First-principles data

Formula & System & Method & Remark & Result \\
\hline
Si at Hf's lattice site in an m-HfO2(001) stack between TaC(001) electrodes & 3.2 Å from the electrode's outer plane at interface 1, in the monoclinic HfO2, at a site bonded to 1 C + 5 O, 7.5×10¹³ per cm² & r2SCAN meta-GGA & one site in one model; the defect moves or rebonds away from this site; includes another atom's leaving its site; includes a wider rearrangement of the stack; another form of the defect shifts it differently; only its sign was checked against measurements & ΔΦB,n (> 0 when the effective work function increases) 0.67 eV \\
dissociation of adsorbed H2 into 2 adsorbed H on Rh(111) precovered with 2.5 N,N'-dimethylacetamidinate per nm² & 1.57 nm² cell, Me-amd: N,N'-dimethylacetamidinate & r2SCAN+rVV10//rev-vdW-DF2 & the same calculation in rev-vdW-DF2 missed its lab check on clean surfaces' barriers; the slab's lower magnetic state isn't used; the clean surface's cell may differ in width & ΔEa,app (covered − clean), with gas-phase reference states 0.12 eV \\
bare rutile TiO2(110) & ordered monolayer of the phosphonic acid C12H24F3O3P (R-PO(OH)2 → RPO3H* + H*, R = 12,12,12-trifluorododecyl, H* on a surface anion) & rev-vdW-DF2 & not checked against measurements; sensitive to the slab's thickness; a small difference, which magnifies errors; at one density or more, protons moved, so the layer isn't quite the equation's product & incremental reaction energy per added molecule (2.61 → 3.49 nm⁻², negative if exothermic) -2.5 eV \\
tetragonal polymorph of Hf0.5Zr0.5O2 (P42/nmc) with 6.25% of its cation sites taken by Sr and 6.25% by W & fully relaxed Hf14Zr14Sr2W2O64 supercell, one special quasi-random structure & HSE06 hybrid DFT & not checked against measurements; the tetragonal cell is distorted, and is tetragonal only on average & calculated energy gap (counting any defect levels) 4.52 eV \\